Computed values

Formula  Symmetry  Theory  Result
Hg₃Se₂S  No. 9  r2SCAN+rVV10  magnetization M 0.00 μB per atom
Fe₆Ga  No. 166  r²SCAN  bulk modulus B0 171 GPa